Q: What does PBEsol+D3(BJ) give for AgBGe4N4 in P-43m?
A: The me* is 0.53 m_0.

Task: estimate the PBEsol result for monoclinic K2Se5 (potassium pentaselenide) in C2/m, #12.
Answer: me* 0.25 m_0

Q: What does r²SCAN+D3(BJ) give for kesterite copper zinc silicon sulfide (on the lattice of Cu2ZnGeS4)?
A: The me* is 0.23 m_0.

Q: What does optPBE-vdW give for tetragonal K2Mg2SbBi in I-4m2, #119?
A: The me* is 0.10 m_0.

Q: What does r2SCAN give for Ag2TiTe3 in Cmc21 (remark: doubtful: the gap is so narrow that the bands may be inverted)?
A: The me* is 0.77 m_0.

Task: estimate the SOGGA11 result for ZnSe in R3m.
Answer: me* 0.13 m_0
As measured, ZnSe (zincblende, F-43m) has an electron mass of 0.14 m_e (300 K).

Q: What does r²SCAN+D3(BJ) give for monoclinic C5H13Cl3N2Zn in P2_1, #4 (remark: doubtful: the cell isn't fully relaxed)?
A: The me* is 1.15 m_0.

Task: estimate the OFR2 result for InAl3As2P2 in P3m1 (-1.5% uniaxial strain along [11-20], other dimensions held).
Answer: me* 0.37 m_0

Q: What does r2SCAN give for LiGeNO in Pmmn?
A: The me* is 0.33 m_0.

Task: estimate the AK13 result for tetragonal Hf2FePtSb2 in I-42d, #122 (-2.4% biaxial strain in the (001) plane) (remark: doubtful).
Answer: me* 2.23 m_0

Q: What does HSE06+D3(BJ) give for Zr2PtS6 in C2/m (at 6 GPa)?
A: The me* is 0.65 m_0.

Task: estimate the r2SCAN result for monoclinic Tl4CdHgTe4 in P2/m, #10 (remark: doubtful: it relaxed to a cell whose proportions differ from the given one's by over 8%).
Answer: me* 0.34 m_0

Task: estimate the mBJ result for orthorhombic Nb2SbO7F in Cmmm, #65 (-3% biaxial strain in the (001) plane).
Answer: me* 0.86 m_0

Task: estimate the LAK result for orthorhombic Mg2ZnSe2Te in Cmc2_1, #36.
Answer: me* 0.20 m_0

Task: estimate the PBEsol result for rhombohedral AgAlS2 (silver aluminium sulfide) in R-3m, #166.
Answer: me* 0.39 m_0

Q: What does LDA give for SrAlGeH in P3m1 (+2% biaxial strain in the (10-10) plane)?
A: The me* is 0.21 m_0.

Task: estimate the r2SCAN result for triclinic Zn3CdGa2N2O4 in P1, #1 (-1.5% uniaxial strain along [100]).
Answer: me* 0.16 m_0

Q: What does r2SCAN give for monoclinic Mg2Cd3SeTe4 in Cm, #8?
A: The me* is 0.15 m_0.

Q: What does HSE06 give for Na5CuO2Te in P4/mmm (+2.4% shear strain between [100] and [001])?
A: The me* is 0.53 m_0.

Q: What does PBEsol give for triclinic Cs2SnPbSe6 in P1, #1 (+2% biaxial strain in the (001) plane)?
A: The me* is 0.47 m_0.

Task: estimate the HLE16 result for orthorhombic Cu2ZnSiS2Se2 in Fmm2, #42.
Answer: me* 0.27 m_0

Task: estimate the HSE06 result for tetragonal Sr4Sb2O in I4mm, #107.
Answer: me* 0.24 m_0

Q: What does r2SCAN give for monoclinic CuGaOS in P2_1/c, #14?
A: The me* is 0.18 m_0.

Q: What does PBEsol give for rhombohedral Mg3HgZnS5 in R3m, #160?
A: The me* is 0.18 m_0.